Simulation summary

* interstitial Co atom in Si-rich hydrogenated amorphous silicon nitride (a-SiN:H) containing 13 at.% H, charge state 0, averaged over cells: r2SCAN (remark: not checked against measurements; the glass is a bond-switching model; charge or spin leaves the guest in some cells; an electronic state is unsure; a lower path may be missing) ΔE‡ for 10 Å migration from the lowest-energy site 2.46 eV
* Co interstitial in a-Ta₂O₅, charge state 0, averaged over cells: DD-PBE0 on r2SCAN geometries (remark: not checked against measurements; a learned potential made the glass; charge or spin leaves the guest in some cells; an electronic state is unsure) ΔE‡ for 10 Å migration from the lowest-energy site 0.94 eV